* MgSeO3·6H2O (#146): r²SCAN+rVV10 bulk/shear modulus ratio 2.75, longitudinal sound velocity v_L 4.86 km s⁻¹, shear wave velocity 2.41 km s⁻¹, average acoustic velocity 2.70 km s⁻¹, Debye characteristic temperature 393 K, minimum lattice thermal conductivity κ_min 1.3 W m-1 K-1
* Bi4CoS7 (#12): r2SCAN ΔE_hull 47 meV per atom, cohesive energy (E_coh) 3.27 eV atom⁻¹, ρ 6.37 g cm⁻³, formation enthalpy with spin-orbit coupling -0.288 eV atom⁻¹
* MnAsO2At (P21/m): r2SCAN E(VB) − E(VB−1) in the spin channel of the valence-band maximum 0.03 eV
* LaVON2 (#1): r²SCAN shifted to the HSE06 gap n_∞ 3.09, electronic part of the relative permittivity (ε_el) 9.55, 589 nm refractive index 3.61, long-wavelength Δn 0.197, optical birefringence at 589 nm 0.459, threshold energy for direct absorption of 1 per micrometer 1.89 eV